Crystal	Symmetry	System	Method	Remark	Result	experiment
LiI	Fm-3m	(110) slab, 12.8 Å thick layer	PBEsol+D3	-	surface energy 0.44 J/m²	-
Ru5Si3	Pbam	neutral Ru vacancy (next to 8 Ru and 6 Si), 32-atom cell	DFT-r2SCAN	-	density of states within about 0.4 eV of the Fermi level 0.646 states/eV per atom	-
ordered InSe$_{0.75}$S$_{0.25}$	Pm	-	PBE+D3(BJ)	-	mean electron effective mass 0.08 electron masses	-
chalcopyrite AgInS$_2$	I-42d	-	DFT-PBE	-	formation energy -0.43 eV per atom	-
TiNbCN	P-1	neutral titanium antisite on the niobium site, supercell size: 32 atoms, reference: pure elements	DFT-r2SCAN	-	formation energy -1.15 eV	-
Fe$_2$NiSe$_3$	P2$_1$/m	two-dimensional (2D) nanosheet, 1 ML	rev-vdW-DF2	-	calculated band gap 0.00 eV	-
ordered GaSe$_{0.25}$S$_{0.75}$	P3m1	arsenic replacing selenium, doped at 1 in 4, biaxially strained by -2.4% in the (0001) plane	DFT (LDA)	doubtful: the moment doesn't fit the electron count, so bands are partly filled on this k-mesh	net spin moment of the cell 0.540 μB; largest spin moment on one atom 0.111 μB	-
ordered Ba$_{0.5}$Sr$_{0.5}$TiO$_3$	R3m	-	DFT-HSE06	-	calculated band gap 3.57 eV	Ba0.5Sr0.5TiO3 (alloy, Pm-3m): optical gap 3.05 eV (film, spin-coated at 5500 rpm on Si, annealed at 850 C, Tauc plot from reflectance)
cubic perovskite KZnF$_3$	-	-	DFT-PBEsol	-	mean electron effective mass 0.44 electron masses	-
wurtzite CdSe	-	(10-10) slab, 11.2 Å thick layer	HSE06@PBE	-	ionization potential 6.22 eV	CdSe (wurtzite, P63mc): ionisation energy 6.62 eV (photothreshold)
AlN	R-3m	neutral N vacancy, under +0.8% of biaxial strain in the (111) plane, 32-atom cell	DFT-HSE06	-	calculated widest gap near the Fermi level 3.644 eV; calculated gap between filled and empty levels 0.000 eV; net spin moment of the cell 1 μB; largest spin moment on one atom 0.036 μB	undoped AlN (phase not stated): band gap 6.2 eV (298 K, second group's measurement, ±0.1 eV, optical absorption)
CoPt$_2$Ni	Cmmm	-	MACE-MPA-0 (machine-learned potential)	-	formation energy -0.09 eV per atom	-
CsSrBr3	Pnma	(001) surface, 12.1 Å film	DFT-PBEsol	-	surface energy 0.21 J/m²	-
La$_3$Pb$_7$	Cmmm	(100) slab, 7.1 Å thick layer	DFT-PBEsol	-	work function 3.71 eV	-
CdTiCl6	-	Hf substituting for Ti in a sheet, 1 in 4	DFT-HSE06	-	calculated widest gap near the Fermi level 3.472 eV; calculated gap between filled and empty levels 3.472 eV	-
ordered In$_{0.5}$Ga$_{0.5}$Se	Pmn2$_1$	-	DFT-PBEsol	-	formation energy -0.47 eV per atom	-
ordered Ta$_{0.75}$Nb$_{0.25}$C	Pmmm	neutral niobium antisite on the tantalum site (site 1 of 2), 32-atom host supercell	LAK	-	density of states within about 0.4 eV of the Fermi level 0.293 states/eV per atom	-
ordered Sn$_{0.125}$Si$_{0.875}$C	Cm	neutral carbon vacancy (site 1 of 8), 32-atom host supercell	DFT-PBEsol	doubtful: the cell, or its vacuum, may be too small for this result	calculated widest gap near the Fermi level 0.893 eV; calculated gap between filled and empty levels 0.893 eV	-
HfTa$_2$C$_3$	P-3m1	(10-10) slab, 8.3 Å thick layer	DFT-PBE	-	surface energy 3.66 J/m²	-
fcc Cu	-	(311) slab, 4.3 Å thick layer	DFT-r2SCAN	doubtful: it includes the strain energy of another functional's geometry	surface energy 1.84 J/m²	Cu (Fm-3m): mean surface energy 1.67 J/m²
hexagonal antiperovskite NaBa$_3$N	-	carbon replacing nitrogen, sublattice concentration 1/6	DFT-PBEsol	-	density of states within about 0.4 eV of the Fermi level 0.757 states/eV per atom	-
ordered Ga$_{0.2}$Al$_{0.8}$N	C2/m	(100) slab, 16.8 Å thick layer	DFT-PBE	-	work function 5.08 eV	-
Sn3In3ZrCa	P4mm	neutral calcium vacancy, supercell size: 32 atoms	DFT-PBE	-	mean outward shift of the defect site's first shell of neighbours -0.105 Å; largest shift of a host atom 0.221 Å	-
GaN	-	(001) film, about 8 Å thick, with Ti for the outermost Ga	PW91	-	work function 2.18 eV	-